DFT results

## a single Zn adatom at an A step (with a square microfacet) of Ag(111)
transition-state theory on r²SCAN+rVV10 results
remark: this method missed its lab check on barriers; a lower route may have been missed
hopping rate per path for step descent at 25 °C: 1.8e+09 s⁻¹
hopping rate per path for step descent at 100 °C: 7.4e+09 s⁻¹
hopping rate per path for step descent at 250 °C: 3.7e+10 s⁻¹
hopping rate per path for step descent at 400 °C: 9.1e+10 s⁻¹